Q: What does GGA-PBE give for raspite (PbWO₄) (+1% [100] uniaxial strain)?
A: The hole mass (harmonic mean over directions) is 0.767 m_e, the energy relative to the unstrained cell is 0.148 meV/atom and the uniaxial stress, positive in tension is 0.467 GPa.

Q: What does GGA-PBE give for GeHf₂O₆ [C2] ((100) plane strained biaxially by +3.6%, remaining dimensions unchanged) (remark: doubtful)?
A: The hole mass (harmonic mean over directions) is 2.829 m_e and the energy relative to the unstrained cell is 9.287 meV/atom.